Computed values

Compound, Space group, System, Method, Remark, Surface energy per unit area [J/m²]
In3N2P(100), Imm2, 5.6 Å thick film, BEEF-vdW, doubtful: it includes the strain energy of another functional's geometry, 0.9
MnAl(100), Pmma, 8.5 Å thick film, DFT (PBEsol), -, 1.9
URu2Si2, I4/mmm, "(100) surface, 6.2 Å film", DFT (PBEsol), not the ground state, 2.5
AgMnSe2(10-10), P-3m1, 9.8 Å thick film, HSE06 hybrid DFT, doubtful: it includes the strain energy of another functional's geometry, 0.3
CdCN2, R-3m, "(10-10) surface, 6.1 Å film", HSE06 hybrid DFT, doubtful: it includes the strain energy of another functional's geometry, 0.6
Rh2Sn, Pnma, "(001) surface, 16.0 Å film", MACE-MPA-0 (machine-learned potential), -, 1.5
Pb2CdSeTe2(010), Imm2, 6.2 Å thick film, MS-PBEl, doubtful: it includes the strain energy of another functional's geometry, 0.1
Co3AgCu3(11-20), R3m, 3.8 Å thick film, PET-OMat-S (machine-learned potential), -, 1.7
Fe3CoNi(11-20), R3m, 3.7 Å thick film, DFT (PBEsol), not the ground state, 2.7
MgAu2Bi(110), P4/mmm, 12.1 Å thick film, DFT-LDA, doubtful: it includes the strain energy of another functional's geometry, 0.8
Zr2Sn(100), Pnma, 5.9 Å thick film, r2SCAN+SOC, -, 1.5
In5AlAs6, P31m, "(10-10) surface, 19.1 Å film", r2SCAN meta-GGA, -, 0.5
Co7Ni2(10-11), P-31m, 9.4 Å thick film, PET-OMat-S (machine-learned potential), -, 2.6
ZrNi3Ge2(10-10), P63/mmc, 10.3 Å thick film, MS-PBEl, doubtful: it includes the strain energy of another functional's geometry, 2.0
Ti3AuAl2(110), P4/mmm, 4.0 Å thick film, EAM (force field), -, 1.2
ZnSnAsSb(010), Cc, 12.9 Å thick film, DFT-LDA, doubtful: it includes the strain energy of another functional's geometry, 0.7